K3ThSbO6 [R-3c] | r2SCAN | mass per unit volume: 4.87 g/cm3 | E_hull (compound itself excluded from the hull): 166 meV atom⁻¹ | cohesive energy: 4.80 eV atom⁻¹
defect chalcopyrite CdGa2S4 [I-4], ion: Mn2+ | r2SCAN+U, scaled to measurement | Mn²⁺ emission energy (r2SCAN+U): 2.05 eV